{"formula": "AlCo4La", "sg": "#65", "xc": "DFT (r2SCAN)", "net spin moment [μB/atom]": 1.02}
{"formula": "CoO6Pt3", "sg": "#65", "xc": "MS1", "remark": "not the ground state", "net spin moment [μB/atom]": 0.30}
{"formula": "C4CrNb3", "sg": "#221", "case": "+2% (001) biaxial strain, out-of-plane dimension fixed", "xc": "hybrid DFT (HSE06)", "net spin moment [μB/atom]": 0.30}
{"formula": "B19 TiAu", "sg": "Pmma", "case": "+1.5% biaxial strain in the (001) plane", "xc": "DFT (LDA)", "net spin moment [μB/atom]": 0.23}
{"formula": "Fe6GeZn", "sg": "#123", "case": "+0.8% (001) biaxial strain", "xc": "DFT (r2SCAN)", "net spin moment [μB/atom]": 1.84}
{"formula": "AgBaLiSe4V", "sg": "#82", "xc": "PBEsol+SOC", "net spin moment [μB/atom]": 0.13}
{"formula": "V3S3SeTe2", "sg": "Cm", "xc": "DFT (r2SCAN)", "net spin moment [μB/atom]": 0.33}
{"formula": "Ba2InO6Ru", "sg": "#225", "case": "+1.5% (111) biaxial strain, out-of-plane dimension fixed", "xc": "DFT (LDA)", "remark": "not the ground state", "net spin moment [μB/atom]": 0.30}